DFT results

Task: estimate the GGA-PBEsol result for a neutral platinum vacancy (V$_{Pt}$) (site 2 of 3) in Ba$_{2}$Pt$_{4}$NiGe$_{3}$ (P$\bar{4}$m2, no. 115) (30-atom simulation cell, with respect to the elemental phases).
Answer: ΔE$_{f}$ 1.20 eV